[r2SCAN] AsInSe (Pbam, orthorhombic): density = 5.23 g/cm³, energy above competing phases = 22 meV/atom, cohesive energy = 3.04 eV/atom
[r²SCAN+rVV10] LiAu2Bi (Cmcm): density = 12.88 g/cm³, energy above competing phases = 53 meV/atom, cohesive energy = 3.17 eV/atom, states at Fermi level = 0.33 per eV per atom